First-principles data

monoclinic BaIrO3 (C2/m), Pb substituting for Ir (site 4 of 4), 1 in 6 by DFT-LDA (remark: doubtful: the smearing may have much effect on the result) -> net spin moment of the cell 0.000 μB, largest spin moment on one atom 0.001 μB
Ti2MnRh2CuGa2 (P-4m2, no. 115), neutral rhodium-on-copper antisite, 32-atom cell, chemical potentials of the pure elements by GGA-PBEsol -> formation energy -1.16 eV
Ba3Sn2 (P4_32_12, no. 96), (100) surface plane, film 9.8 angstroms in thickness by r²SCAN -> work function 2.61 eV
OsO2Cl2, isolated sheet by DFT-LDA -> work function 7.14 eV